formula  symmetry  functional  ΔEf [eV atom⁻¹]
As1 Rh1 Se1  P213  r²SCAN  -0.67
Al1 Au1 Cd1 S3  Cm  PBEsol  -0.60